Simulation summary

Q: What does rev-vdW-DF2 give for solid Ga2(mmp)2Cl4 (P21/c phase, molecular solid, 2 formula units in each primitive cell)?
A: The mean Ga–Cl bond distance is 2.190 Å, the mean Ga–O bond distance is 2.037 Å, the shortest Cl···H contact between neighbouring molecules is 2.76 Å, the min. intermol. H-H dist. is 2.23 Å and the shortest C···H contact between neighbouring molecules is 2.85 Å.